Calculated properties

We ran DD-r²SCANH on K₂TiBr₄I₂ [C2/m] (under 1.5 GPa) and found that its strong-absorption onset (α = 10 μm⁻¹) is 2.859 eV, its power reflection coefficient at 589 nm is 15.69 %, its n(589 nm) is 2.312, its k at 589 nm is 0.000, its n(193 nm) is 1.834 and its k at 193 nm is 0.310.
When MgAg₂SiSe₄ [I4̄2m] is calculated with mBEEF, the atomic volume is 25.4 Å³/atom.
We ran vdW-DF-C09 on SrY₂F₈ [P4/mmm] (remark: without LO-TO splitting) and found that its top zone-centre optical mode is 460 cm⁻¹.
We ran GGA-PBEsol on Au₅Al₂ [C2/c] (lattice parameters set to Cd₅Al₂ values) and found that its power reflection coefficient at 589 nm is 76.94 %, its n(589 nm) is 1.417, its k at 589 nm is 4.328, its n(193 nm) is 1.230 and its k at 193 nm is 1.575.
We ran GGA-PBEsol on Cu₆Fe₂GeS₈ [P4̄m2] (remark: not the ground state) and found that its atomic volume is 16.6 Å³/atom.
We ran r²SCAN50 on BaAuBiSe₃ [P2₁/m] and found that its calculated electronic band gap is 3.52 eV.
When TiCo₆Ge₅ [Cmmm] is calculated with GGA-PBEsol, the atomic volume is 11.9 Å³/atom.
When RhCo6Pt [P-6m2] is calculated with r²SCAN, the bulk modulus K is 229 GPa.